First-principles data

Q: What does DFT (PBE) give for cubic Co3HgC (No. 221)?
A: The bulk elastic modulus is 211 GPa.

Q: What does MACE-MPA-0 (machine-learned potential) give for monoclinic YSc2Al3N6 (No. 8)?
A: The bulk elastic modulus is 156 GPa.

Task: estimate the DFT (PBEsol) result for orthorhombic TiNbSi4 (No. 38) (+3% axial strain in the [001] direction).
Answer: DOS within ~0.2 eV of E_F 0.447 states/eV per atom, strain energy per atom 6.670 meV/atom and uniaxial stress (tension positive) 4.887 GPa

Task: estimate the rVV10 result for rhombohedral TiCoCl6 (No. 146).
Answer: formation energy from the elements -1.39 eV per atom